Simulation summary

Crystal & Case & Method & In-N Wiberg bond order (bond to the leaving group) & Intrinsic atomic orbital charge on the central In [e] & Intrinsic atomic orbital charge on the leaving N [e] \\
\hline
second TS in the aqueous In-N bond-breaking reaction between H$_{3}$PO$_{4}$ and the InF$_{2}$(H$_{2}$O)-NHIn(OH)$_{2}$(H$_{2}$O) cluster model of InN & 3 further explicit waters, etchant at 1 mol/L, a path on which the metal first binds the new group; at this point: In-N breaks and H transfer & ωB97M-V/SMD//B3LYP-D4 & 0.10 & 1.64 & -1.01 \\